Calculated properties

the gas-phase dissociative electron attachment e⁻ + SeMe(OtBu) → SeMe⁻ + OtBu
functional: CCSD(T)//ωB97X-D3(BJ)
remark: not checked against measurements
0 K thermochemical threshold energy: 0.67 eV